DFT results

According to B2GP-PLYP-D3(BJ)//ωB97X-D3(BJ), the gas-phase dissociation RhCp(CO)(py) → Rh(CO)(py) + Cp (py: pyridine) (remark: not checked against measurements) has a dissociation energy at 0 K of 3.23 eV. At the DFT-r2SCAN level, Cu_{Si} in alpha-quartz silicon dioxide (total magnetic moment 4 μB for q = +1 and 3 μB for q = 0) (remark: the same atoms are lower as another defect; one charge would lose its carrier to a band; from an extrapolated curve; such values missed their lab check) shows an E_rel (q = +1, from the q = 0 geometry) of 0.47 eV and a Huang–Rhys factor on the q = +1 potential energy surface, starting from the q = 0 structure of 6.8. According to HSE06 ΔSCF on r²SCAN+rVV10 geometries, a C atom (in C5H3F6O2; bonded to 2 C and O) of reacted hexafluoroacetylacetone (enol) (turned into C5H3F6O2 (with H from the slab, on Si)) on hydrogen-terminated silicon (111) with one hydrogen atom on each outermost silicon atom (θ = 0.87 nm⁻²) (remark: not checked against measurements; other products may be lower) has a chemical shift in C 1s binding energy against C bonded to O and 2 C in gaseous 1,1,1,5,5,5-hexafluoro-2,4-pentanedione (bonds of 1.31, 1.36 and 1.52 Å to heavy atoms) of -2.74 eV. At the optB88-vdW//rev-vdW-DF2 level, the reaction Ru(C6H6)(chd)* → Ru(cyclo[CCHCHCHCHCH])(chd)* + H* on Ru(0001) precovered with 10.1 H per nm² (1.59 nm² cell, chd: 1,3-cyclohexadiene) (remark: the same calculation in rev-vdW-DF2 missed its lab check on clean surfaces' barriers; the search may have missed a lower arrangement of the layer) shows an E_TS − E_IS, with the adsorbed reactant as initial state of 0.70 eV and a transition-state destabilization relative to the clean surface, both energies referenced to the gas (positive = less stable) of 0.32 eV.